r²SCAN gives Ti4NbIn3 (I4/mmm, No. 139) a root-mean-square Fermi velocity of 2.37 10⁵ m/s, a plasma frequency along a of 2.15 eV, a plasma frequency along b of 2.15 eV and a plasma frequency along c of 1.48 eV. r²SCAN gives Ti4GaSn (P-6m2, No. 187) a root-mean-square Fermi velocity of 2.32 10⁵ m/s, a plasma frequency along a of 1.84 eV, a plasma frequency along b of 1.84 eV and a plasma frequency along c of 2.80 eV. r²SCAN predicts that Ti2GaC MAX phase (P63/mmc) has a root-mean-square Fermi velocity of 4.97 10⁵ m/s, a plasma frequency along a of 4.54 eV, a plasma frequency along b of 4.54 eV and a plasma frequency along c of 1.96 eV. r²SCAN gives PbNb5Se8 (C2/m, No. 12) a root-mean-square Fermi velocity of 2.85 10⁵ m/s, a plasma frequency along a of 1.16 eV, a plasma frequency along b of 2.67 eV and a plasma frequency along c of 1.06 eV. r²SCAN gives TaVSi4 (P2, No. 3) a root-mean-square Fermi velocity of 3.22 10⁵ m/s, a plasma frequency along a of 2.45 eV, a plasma frequency along b of 3.56 eV and a plasma frequency along c of 2.42 eV. r²SCAN predicts that HfTi2C (C2/m, No. 12) has a root-mean-square Fermi velocity of 2.01 10⁵ m/s. r²SCAN gives hexagonal WC (P-6m2, No. 187) a root-mean-square Fermi velocity of 5.42 10⁵ m/s, a plasma frequency along a of 3.16 eV, a plasma frequency along b of 3.16 eV and a plasma frequency along c of 3.15 eV. r²SCAN gives Ni3Pb2S2 (R-3m, No. 166) a root-mean-square Fermi velocity of 2.33 10⁵ m/s, a plasma frequency along a of 2.09 eV, a plasma frequency along b of 2.09 eV and a plasma frequency along c of 1.91 eV.